DFT results

HSE06-D3(BJ)//r²SCAN+rVV10 gives (benzene)(1,3-cyclohexadiene)ruthenium adsorbed on a full inhibitor layer of acetic acid (bound by AcOH + OH* → C2H3O2* + H2O; 0.7 per nm²) on methylated amorphous SiO2 with 2.8 Si-CH3/nm² and 1.4 OH/nm² (model of SiOCH) (simulation cell cross-section 1.45 nm²) (remark: not checked against measurements; one patch of a glass that a learned potential made; the slab may have a lower form) a molecular adsorption energy, E(surface + molecule) − E(surface) − E(molecule) of -0.70 eV.